We ran GLLB-SC on AlY2BN4 (No. 8) (at a pressure of 10 GPa) and found that its me* is 0.44 m_0.
When Sn3SiC4 (No. 215) (+1.6% (001) biaxial strain, out-of-plane dimension fixed) is calculated with LAK, the me* is 0.26 m_0.